DFT results

Formula	Space group	Functional	Shear modulus [GPa]	Young's modulus [GPa]
Ag2MgSiSe4	I-4	r2SCAN+rVV10	12	35
SmPtGa	Pnma	r²SCAN	31	84
DySc2Bi	Cmcm	r²SCAN	40	100
RbCuHfSe3	Cmcm	r²SCAN	25	61
Cu2InAlO4	P-3m1	r²SCAN	52	141
GaF3	R-3c	r²SCAN	51	110
Hg2Cd2ZnTe5	C2	r2SCAN+rVV10	15	41
pyrochlore Nd2Sn2O7	-	r²SCAN	95	242
Ba6Y2Fe4O15	P2/c	r2SCAN+U	45	117
Nb2Se2S	P21/m	r²SCAN	49	121
Ti4BeN2	Cmcm	r²SCAN	142	343
FeCoSn2	P2/m	GGA-PBEsol	61	159